{"compound": "TeO3", "space_group": "R-3c", "system": "O and Te on each other's sites, charge: 0", "method": "r2SCAN", "remark": "ends as another defect, in which an exchanged atom lies far from the site that it was given", "antisite pair formation energy (nearby sites) [eV]": 9.40}
{"compound": "LN-type zinc tin trioxide", "system": "one tin and one zinc atom with their lattice sites swapped, charge: 0", "method": "r2SCAN", "antisite pair formation energy (nearby sites) [eV]": 0.50}
{"compound": "rhombohedral molybdenum diboride", "system": "one boron and one molybdenum atom with their lattice sites swapped, charge: 0", "method": "r2SCAN", "remark": "ends as another defect, in which an exchanged atom lies far from the site that it was given", "antisite pair formation energy (nearby sites) [eV]": 5.88}
{"compound": "rankinite (tricalcium disilicate)", "system": "one calcium and one silicon atom with their lattice sites swapped, charge: 0", "method": "r2SCAN", "antisite pair formation energy (nearby sites) [eV]": 5.11}
{"compound": "bilayer Ruddlesden–Popper LNO327", "space_group": "Cmcm", "system": "one lanthanum and one nickel atom with their lattice sites swapped, charge: 0", "method": "r2SCAN+U", "antisite pair formation energy (nearby sites) [eV]": 4.51}
{"compound": "Sr2AgGe3", "space_group": "Fmmm", "system": "one silver and one germanium atom with their lattice sites swapped, charge: 0", "method": "r2SCAN", "antisite pair formation energy (nearby sites) [eV]": 0.82}
{"compound": "YIrAl", "space_group": "Pnma", "system": "one aluminum and one yttrium atom with their lattice sites swapped, charge: 0", "method": "r2SCAN", "antisite pair formation energy (nearby sites) [eV]": 2.19}
{"compound": "pyrite-type NiS2", "space_group": "Pa-3", "system": "Ni and S on each other's sites, charge: 0", "method": "r2SCAN", "antisite pair formation energy (nearby sites) [eV]": 4.45}